AlSbO4 (aluminium antimonate) (space group P-421m, No. 113)
functional: r2SCAN+rVV10
shear modulus: 132 GPa
Young's modulus: 332 GPa

SrCa4Ni5B5N5 (space group P4/n, No. 85)
functional: r2SCAN+rVV10
surface energy of the lowest termination of the easiest face: 0.87 J/m²
work function of the lowest termination of the easiest face: 1.72 eV